Calculated properties

We ran r²SCAN on r²SCAN+rVV10 geometries on a surface Co atom (bonded to 7 Si, and to W of the adsorbate; 0.2 Å below the adsorbate-free surface's top heavy atom) beside reacted WF6 (split into F5W (on Co and Si) and F (on Si)) on adsorbate-free (111) surface of CoSi2 with Si/Co/Si as its top three atomic layers (at a coverage of 0.91/nm²) (remark: other products may be lower) and found that its Bader atomic charge q(Co) in the electronic ground state is -1.06 e and its Bader charge on Co in the core-hole state, including the charge of the hole is -0.84 e.
We ran r²SCAN on r²SCAN+rVV10 geometries on a surface Co atom (bonded to H and 9 Co; level with the adsorbate-free surface's top heavy atom; one of 4 alike) beside reacted SiH3(NiPr2) (split into C6H15NSi (on Co) and 2 × H (on Co)) on clean (0001) surface of cobalt (at a coverage of 1.19/nm²) (remark: other products may be lower) and found that its Bader atomic charge q(Co) in the electronic ground state is 0.06 e, its Bader charge on Co in the core-hole state, including the charge of the hole is -0.06 e, its Co atomic spin moment (ground state) is 1.82 μB and its local spin magnetic moment on Co in the core-hole state is 0.49 μB.